DFT results

- bare α-Al2O3(0001), surface Al atom (bonded to 5 O; 0.6 Å below the adsorbate-free surface's top heavy atom) beside reacted ZnMe2 (split into CH3Zn (on O) and CH3 (on Al)), coverage 0.73 per nm²: r²SCAN ΔSCF on r²SCAN+rVV10 geometries (remark: its lab check passed, but had no case like this; its calibration, in a metal, may not carry over; other products may be lower) Al 2p3/2 core ionization energy (relative to the vacuum level of the surface with no adsorbate, calibrated using one experimental peak) 78.49 eV
- pristine aluminum (111) substrate, surface Al atom (bonded to 9 Al, and to Cl of the adsorbate; 0.2 Å above the adsorbate-free surface's top heavy atom; one of 2 alike) beside intact adsorbed AlCl3, adsorbate coverage of 0.91 per nm²: r²SCAN ΔSCF on r²SCAN+rVV10 geometries (remark: its lab check passed, but had no case like this) Al 2p3/2 core-level binding energy (CLBE, Fermi-level reference, aligned to one measured peak) 73.04 eV, binding energy offset of the aluminum 2p3/2 photoemission peak from the substrate's own peak 0.39 eV, initial-state part of BE(Al 2p3/2) − BE(substrate Al 2p3/2) 0.45 eV, final-state term of ΔE_B(Al 2p3/2) relative to the substrate peak -0.06 eV
- F/Si(100)-(2×1) (1 ML, one F per dimer atom), Al atom (in C2H6Al; bonded to 2 C, and to 2 F of the surface) of reacted AlMe3 (split into C2H6AlF (with F from the slab, on F) and CH3 (on Si)), adsorbate coverage of 0.85 per nm²: HSE06 ΔSCF on r²SCAN+rVV10 geometries (remark: its lab check passed, but had no case like this; its calibration, in a metal, may not carry over; other products may be lower) Al 2p3/2 core ionization energy (relative to the vacuum level of the surface with no adsorbate, calibrated using one experimental peak) 79.70 eV
- bare NiSi(010), in the setting Pnma, whose b is the shortest axis, Al atom (bonded to 3 H and N, and to 2 Ni and Si of the surface) of intact adsorbed AlH3(NMe3), coverage 0.89 per nm²: RPBE ΔSCF on r²SCAN+rVV10 geometries (remark: its lab check passed, but had no case like this; the thin slab distorts; the surface is metastable, as it has a lower form; its calibration, in a metal, may not carry over; at best metastable, as a reacted form is lower) Al 2p3/2 core-level binding energy (CLBE, Fermi-level reference, aligned to one measured peak) 73.85 eV
- AlN(10-10) (clean surface), surface Al atom (bonded to 3 N, and to Cl of the adsorbate; level with the adsorbate-free surface's top heavy atom) beside reacted SiH2Cl2 (split into ClH2Si (on Al and N) and Cl (on Al)), adsorbate coverage of 1.08 per nm²: HSE06 ΔSCF on r²SCAN+rVV10 geometries (remark: its lab check passed, but had no case like this; its calibration, in a metal, may not carry over; other products may be lower) Al 2p3/2 core ionization energy (relative to the vacuum level of the surface with no adsorbate, calibrated using one experimental peak) 78.68 eV
- NiAl(110) (clean surface), surface Al atom (bonded to 6 Ni and 4 Al, and to Cl of the adsorbate; 0.1 Å above the adsorbate-free surface's top heavy atom; one of 2 alike) beside reacted SiCl4 (split into Cl3Si (on Al and Ni) and Cl (on Al and Ni)), adsorbate coverage of 1.08 per nm²: RPBE ΔSCF on r²SCAN+rVV10 geometries (remark: its lab check passed, but had no case like this; its calibration, in a metal, may not carry over; other products may be lower) Al 2p3/2 core-level binding energy (CLBE, Fermi-level reference, aligned to one measured peak) 72.86 eV
- RuAl(110) (clean surface), Al atom (in C2H6Al; bonded to 2 C, and to 2 Ru of the surface) of reacted AlMe2Cl (split into C2H6Al (on Ru) and Cl (on Al and Ru)), adsorbate coverage of 1.00 per nm²: r²SCAN ΔSCF on r²SCAN+rVV10 geometries (remark: its lab check passed, but had no case like this; its calibration, in a metal, may not carry over; other products may be lower) Al 2p3/2 core-level binding energy (CLBE, Fermi-level reference, aligned to one measured peak) 72.59 eV
- gaseous tris(tert-butyl)aluminium (Al(tBu)3), Al atom (bonded to 3 C), molecule in vacuo: PBEsol ΔSCF on r²SCAN+rVV10 geometries (remark: its lab check passed, but lacked some of these elements; its calibration, in a metal, may not carry over) Al 2p3/2 core-electron binding energy (CEBE) relative to vacuum after calibration to a single measured line 78.65 eV
- pristine molybdenum (110) substrate, Al atom (bonded to O and 2 C, and to 2 Mo of the surface) of intact adsorbed AlMe2(OiPr), adsorbate coverage of 0.89 per nm²: r²SCAN ΔSCF on r²SCAN+rVV10 geometries (remark: its lab check passed, but had no case like this; its calibration, in a metal, may not carry over; at best metastable, as a reacted form is lower) Al 2p3/2 core-level binding energy (CLBE, Fermi-level reference, aligned to one measured peak) 72.73 eV
- amorphous InGaZnO₄ with 6.9 OH groups/nm², Al atom (bonded to O and 2 C, and to O of the surface) of intact adsorbed AlMe2(OiPr), adsorbate coverage of 0.86 per nm²: r²SCAN ΔSCF on r²SCAN+rVV10 geometries (remark: its lab check passed, but had no case like this; one small patch, and a learned potential made the glass; the surface is metastable, as it has a lower form; its calibration, in a metal, may not carry over; a bond of the surface opens) Al 2p3/2 core ionization energy (relative to the vacuum level of the surface with no adsorbate, calibrated using one experimental peak) 77.68 eV
- fully oxygen-covered TiN(111), with the O adatoms extending the N sublattice and a third of them carrying H, Al atom (bonded to 3 Cl, and to O of the surface) of intact adsorbed AlCl3, adsorbate coverage of 1.08 per nm²: PBEsol ΔSCF on r²SCAN+rVV10 geometries (remark: its lab check passed, but had no case like this; an idealized termination; its calibration, in a metal, may not carry over) Al 2p3/2 core-level binding energy (CLBE, Fermi-level reference, aligned to one measured peak) 75.04 eV
- dehydrated amorphous SiO₂ with strained, exposed Si sites and 1.4 free OH/nm², Al atom (in CH3AlCl; bonded to C and Cl, and to O of the surface) of reacted AlMe2Cl (split into CH3AlCl (on O) and CH3 (on Si)), adsorbate coverage of 0.69 per nm²: r²SCAN ΔSCF on r²SCAN+rVV10 geometries (remark: its lab check passed, but had no case like this; one small patch, and a learned potential made the glass; the surface is metastable, as it has a lower form; its calibration, in a metal, may not carry over; other products may be lower) Al 2p3/2 core ionization energy (relative to the vacuum level of the surface with no adsorbate, calibrated using one experimental peak) 80.89 eV
- gaseous tris(dimethylamido)aluminium dimer ([Al(NMe2)3]2), Al atom (bonded to 4 N; one of 2 alike), isolated molecule: RPBE ΔSCF on r²SCAN+rVV10 geometries (remark: its lab check passed, but lacked some of these elements; its calibration, in a metal, may not carry over) Al 2p3/2 core-electron binding energy (CEBE) relative to vacuum after calibration to a single measured line 78.31 eV
- bare CoSi2(111), ending in a Si-Co-Si trilayer, Al atom (bonded to O and 2 C, and to Co of the surface) of intact adsorbed AlMe2(OiPr), coverage 0.91 per nm²: PBEsol ΔSCF on r²SCAN+rVV10 geometries (remark: its lab check passed, but had no case like this; its calibration, in a metal, may not carry over; at best metastable, as a reacted form is lower) Al 2p3/2 core-level binding energy (CLBE, Fermi-level reference, aligned to one measured peak) 72.50 eV
- pristine copper (111) substrate, Al atom (bonded to 2 C, and to 3 Cu of the surface) of intact adsorbed AlHMe2, adsorbate coverage of 1.14 per nm²: RPBE ΔSCF on r²SCAN+rVV10 geometries (remark: its lab check passed, but had no case like this; its calibration, in a metal, may not carry over) Al 2p3/2 core-level binding energy (CLBE, Fermi-level reference, aligned to one measured peak) 72.29 eV
- pristine iridium (111) substrate, Al atom (bonded to 2 C, and to 3 Ir of the surface) of intact adsorbed AlEt3, adsorbate coverage of 0.98 per nm²: r²SCAN ΔSCF on r²SCAN+rVV10 geometries (remark: its lab check passed, but had no case like this; partly dissociated, with a bond stretched by over 18%; its calibration, in a metal, may not carry over) Al 2p3/2 core-level binding energy (CLBE, Fermi-level reference, aligned to one measured peak) 72.83 eV